Simulation summary

According to GFN1-xTB (tight binding), wurtzite Si0.5Ge0.5 (P6_3mc) has an elastic modulus C44 of 29.89 GPa, a VRH Poisson's ratio of 0.284, an empirical-model Hv of 5.757 GPa, a v_L (polycrystal) of 5.918 km s⁻¹, a polycrystalline shear wave velocity of 3.249 km s⁻¹ and a Debye temperature from elastic wave velocities of 378.4 K. At the DFT-PBEsol level, Cu4Al2InBS8 (C2) (-0.5% biaxial strain in the (001) plane) shows an average electron effective mass of 0.21 mₑ.